r2SCAN predicts that Ge₃Sn₄C₃ in R3m has an average volume per atom of 19.3 Å³ per atom. PET-MAD-S 1.6 (machine-learned potential) gives Cd2BeS2Se in Imm2 an average volume per atom of 22.1 Å³ per atom.